{"compound": "HfO2(001) (monoclinic, clean surface)", "system": "surface Hf atom (bonded to 6 O, and to Cl of the adsorbate; 1.2 Å below the adsorbate-free surface's top heavy atom) beside intact adsorbed BCl3, coverage 0.95 per nm²", "method": "r2SCAN ΔSCF on r2SCAN+rVV10 geometries", "remark": "its lab check passed, but had no case like this; the surface is metastable, as it has a lower form; its calibration, in a metal, may not carry over; at best metastable, as a reacted form is lower; a bond of the surface opens; less sure for a transition metal in a compound", "Hf 4f7/2 core ionization energy (relative to the vacuum level of the surface with no adsorbate, calibrated using one experimental peak) [eV]": 22.40}
{"compound": "α-cristobalite SiO2(101) surface with 4.9 NH2 groups per nm²", "system": "etch step (*O)3Si(NH2) + HCl(g) → (*O)3SiCl + NH3(g) (HCl replacing NH2), 1.63 nm² cell", "method": "r2SCAN+rVV10", "remark": "not checked against measurements; the surface is metastable, as it has a lower form", "E_rxn (non-interacting products minus non-interacting reactants) [eV]": -0.24, "E(separated products) − E(separated reactants) at the best site found [eV]": -0.32, "relative energy of the adsorbed product state (separated reactants = 0) [eV]": -0.57, "E_des of the gaseous product [eV]": 0.33}